DFT-PBEsol predicts that tetragonal CsAgPo [P4/nmm, #129] (+2% biaxial strain in the (001) plane) has a strain energy of 2.630 meV per atom and a half-trace of the in-plane stress tensor (compression negative) of 0.594 GPa.
DFT (LDA) predicts that BaTiP2 [R-3m] has a density of states within about 0.2 eV of the Fermi energy of 0.292 states/eV per atom and an average electron speed at the Fermi level of 5.024 10⁵ m/s.
DFT-PBEsol predicts that WRu3Al2 [P4/mmm] (+1% biaxial strain in the (100) plane) (remark: without LO-TO splitting) has an ω_max(Γ) of 353 cm-1.
DFT-HSE06 predicts that orthorhombic NbRu3 [Pmm2, #25] has a density of states within about 0.2 eV of the Fermi energy of 0.796 states/eV per atom and an average electron speed at the Fermi level of 4.485 10⁵ m/s.
DFT-PBEsol gives In4AlGaAs4Sb2 [P1] a lowest optical phonon frequency at Γ (imaginary shown as negative) of 39.46 cm-1.
DFT-PBEsol gives orthorhombic B2NP [Pmc21, #26] an electron effective mass of 0.37 m₀.
MACE-MPA-0 (machine-learned potential) predicts that Ba2LaBiO6 [R-3] (remark: without LO-TO splitting) has an ω_max(Γ) of 629 cm-1.
WC gives cubic LaYIr4 [F-43m, #216] a calculated bandgap energy of 0.00 eV.
MS-PBEl gives tetragonal K2Na2SeTe [P4mm, #99] a volume of 33.4 Å³/atom.
DFT-PBEsol predicts that BaTeF6 [C2/m] (on the lattice of SrTeF6) has a nearest-neighbor distance averaged over all atoms of 2.132 angstrom and a mean bond length between the Ba site and its 6 nearest neighbours of 2.554 angstrom.
HISS predicts that tetragonal ScZr2MgN [P4/mmm, #123] (+1.6% biaxial strain in the (001) plane) has a lowest optical phonon frequency at Γ (imaginary shown as negative) of 188.3 cm-1.
PET-OMat-S (machine-learned potential) gives Y2Rh2Sb [Immm] a compression modulus of 104 GPa.
DFT-r2SCAN predicts that tetragonal BaIr2Sb2 [I4/mmm, #139] has a density of states within about 0.2 eV of the Fermi energy of 0.514 states/eV per atom, a direction-averaged Drude plasma frequency of 3.888 eV, a ħω_p,ab of 3.693 eV, a c-axis Drude plasma frequency of 4.252 eV, an orientation-averaged ρλ product of 17.99 10⁻¹⁶ Ω m² and a resistivity–mean free path product in the basal plane of 19.90 10⁻¹⁶ Ω m².
DFT-HSE06 predicts that tetragonal LaRhGe3 [I4mm, #107] has a density of states within about 0.2 eV of the Fermi energy of 0.259 states/eV per atom.
DFT-r2SCAN predicts that orthorhombic GeO2 [Pna21, #33] (-1% uniaxial strain along [100]) has a strain energy of 0.199 meV per atom and a uniaxial stress (tension positive) of -0.421 GPa.
DFT-r2SCAN gives TiMo7 [P4/mmm] (remark: without LO-TO splitting) an ω_max(Γ) of 300 cm-1.
BLYP predicts that trigonal Mg2YAs2 [P-3m1, #164] (remark: without LO-TO splitting) has an ω_max(Γ) of 264 cm-1.
DFT-HSE06 predicts that tetragonal LiHg2BSe4 [I-4, #82] (+3% biaxial strain in the (001) plane) has a lowest optical phonon frequency at Γ (imaginary shown as negative) of 31.86 cm-1.
DFT-r2SCAN predicts that monoclinic ScAlN2 [C2/m, #12] (+2% uniaxial strain along [100], other dimensions held) has a nearest-neighbor distance averaged over all atoms of 2.105 angstrom, a minimum first-shell coordination distance d_min of Sc of 2.142 angstrom and a first-shell Sc bond distance (max.) of 2.273 angstrom.
DFT-HSE06 gives Ta5Mo [P4/mmm] a density of states within about 0.4 eV of the Fermi energy of 0.911 states/eV per atom and a highest Γ-point phonon frequency of the simulation cell of 224.8 cm-1.
MACE-MPA-0+D3(BJ) (machine-learned potential) gives rhombohedral BaSrTe2O6 [R-3, #148] a compression modulus of 41 GPa.
mBEEF gives monoclinic Ti5Mn3Ge4 [C2/m, #12] (remark: doubtful) a density of states within about 0.4 eV of the Fermi energy of 0.627 states/eV per atom, a degree of spin polarisation around EF of 4.19 % and a largest atomic spin magnetic moment of 2.637 Bohr magnetons.
DFT-r2SCAN predicts that LuScCu2O2Se2 [P4mm] has a formation energy from the elements of -2.07 eV/atom.
DFT (LDA) gives In2Al3As3Bi2 [R3m] (remark: doubtful: it includes the strain energy of another functional's geometry) a formation energy from the elements of -0.10 eV/atom.